(110) Sn<sub>4</sub>TeSe<sub>3</sub> surface [P2<sub>1</sub>3]
functional: r²SCAN+rVV10
E<sub>surf</sub>: 0.4 J/m2

MnTi<sub>2</sub>O<sub>6</sub> [Pnnm]
functional: r2SCAN
total magnetic moment per atom: 0.0 μ_B/atom